First-principles data

According to r2SCAN, interstitial H next to interstitial O in monoclinic HfO2 [P21/c] (net spin 1 μB at charge -2 and 0 μB at charge -3, in a metastable form at charge -2) (remark: one charge is never the lowest (negative U); the pair isn't bound at some charges; such energies were too low in their lab check) has a vertical emission energy for radiative electron capture at charge state -2 of 0.59 eV and a vertical electron photoionization energy of the defect in charge state -3 of 3.84 eV.